r2SCAN+rVV10//rev-vdW-DF2 predicts that SiBrI2* on tetragonal MoSi2(110) (Mo/Si termination) (remark: the same calculation in rev-vdW-DF2 missed its lab check; some starts fell apart, so it may be short-lived) has a reaction energy of formation from gaseous HBr, SiH4, HI and H2 of -4.93 eV.
optB88-vdW//rev-vdW-DF2 predicts that Ni(CH2CHCH2)Cp adsorbed on Ni/Si-terminated NiSi(111) precovered with 5.2 Cl per nm² (periodic surface cell of 1.16 square nanometres) (remark: the same calculation in rev-vdW-DF2 missed its lab check on clean surfaces; the search may have missed a lower arrangement of the layer) has a formation energy referenced to the Ni(allyl)Cp molecule in the gas phase of -0.87 eV.